{"formula": "pair of hydrogen atoms in a single oxygen vacancy in a-InGaZnO4 at a low density of 5.53 g/cm³", "xc": "HISS", "remark": "a learned potential made the glass; not checked against measurements", "site-to-site variation (standard deviation) of the reaction energy per H, vacancy (q = 0) filled from H2 gas to give the filled vacancy (q = 0), Fermi level at CBM [eV]": 0.36, "site-to-site variation (standard deviation) of the reaction energy per H, vacancy (q = +2) filled from H2 gas to give the filled vacancy (q = 0), Fermi level at CBM [eV]": 0.42}